DFT results

Calculations on tetragonal HfZrRh2As2 [P-4m2] with r2SCAN+rVV10 yield a m_e* of 0.65 m₀.

Calculations on AlB4N5 [Imm2] with OFR2 (remark: doubtful) yield a m_e* of 0.40 m₀.

Calculations on tetragonal Tl2MgF4 [I4/mmm] with HSEsol yield a m_e* of 0.41 m₀.

With PBEsol+U, we obtain for monoclinic CuBSSe [Cc] a m_e* of 0.41 m₀.

With DFT-LDA, we obtain for half-Heusler YNiBi (under an applied pressure of 2 GPa) (remark: doubtful: the gap is so narrow that the bands may be inverted) a m_e* of 0.68 m₀.

Calculations on trigonal Rb2NaRhBr6 [P-3m1] with DFT (PBEsol) yield a m_e* of 0.99 m₀.

Calculations on Zn2Ga2O5 [R3m] with mBEEF yield a m_e* of 0.24 m₀.

With r2SCAN+D3(BJ)-ATM, we obtain for monoclinic ZnHfS2O [Cc] (remark: doubtful) a m_e* of 0.70 m₀.

Calculations on triclinic CaPbCl2I2 [P-1] with rVV10 yield a m_e* of 0.66 m₀.

With DFT (PBEsol), we obtain for ZnSnSeO6 [P312] a m_e* of 0.21 m₀.

With DFT (PBEsol), we obtain for tetragonal Ca2TeF2 [I4/mmm] a m_e* of 1.15 m₀.

With r2SCAN+D4, we obtain for monoclinic Na2TeSOF4 [Cm] a m_e* of 0.92 m₀.

With DFT (PBEsol), we obtain for monoclinic AlInGa4P4Sb2 [C2] a m_e* of 0.08 m₀.

With r2SCAN+rVV10, we obtain for K2V2Br5Cl [Amm2] (remark: not the ground state) a m_e* of 0.96 m₀.

Calculations on trigonal Rb2La2SSe3 [P3m1] with DFT (PBEsol) yield a m_e* of 0.66 m₀.

Calculations on Pb3CdS4 [R-3m] with DFT-LDA (remark: doubtful) yield a m_e* of 0.23 m₀.

Calculations on rhombohedral BiFeB2O6 [R-3] with PBEsol+U (remark: not the ground state; doubtful) yield a m_e* of 2.06 m₀.

Calculations on monoclinic Ag2SrO2 [C2/c] with DFT (r2SCAN) (remark: doubtful) yield a m_e* of 0.87 m₀.

With DFT (PBEsol), we obtain for monoclinic Ba4SiGeTe4Se4 [Pm] a m_e* of 0.38 m₀.

With DFT (r2SCAN), we obtain for tetragonal Na2InAlSe4 [I-4] a m_e* of 0.26 m₀.

Calculations on rhombohedral Sr2AsBr [R-3m] with DFT-LDA yield a m_e* of 0.21 m₀.

Calculations on Sc2ZnGeO6 [R3] with DFT (PBEsol) yield a m_e* of 0.50 m₀.

Calculations on tetragonal Na2MoOF5 [I4mm] with BEEF-vdW (remark: doubtful) yield a m_e* of 6.93 m₀.

Calculations on half-Heusler NbIrGe with TASK yield a m_e* of 0.25 m₀.

With DFT-LDA, we obtain for SnPt2S4Se2 [P3m1] a m_e* of 0.48 m₀.

Calculations on tetragonal CuAgB2S4 [I-4] with DFT-LDA yield a m_e* of 0.55 m₀.

With TASK, we obtain for monoclinic ScInNb2O8 [P2] a m_e* of 2.23 m₀.

With rVV10, we obtain for triclinic W3Te2S4 [P1] a m_e* of 0.71 m₀.

With GLLB-SC, we obtain for cubic CaZrH6 [Fm-3m] a m_e* of 1.27 m₀.

With HLE17, we obtain for orthorhombic Ga2Al2As3Bi [Cmm2] a m_e* of 0.03 m₀.

With r2SCAN+rVV10, we obtain for tetragonal Sr3PbO4 [I4mm] a m_e* of 0.71 m₀.

With r2SCAN+D3(BJ), we obtain for BaSiF6 [Fm-3m] a m_e* of 0.63 m₀.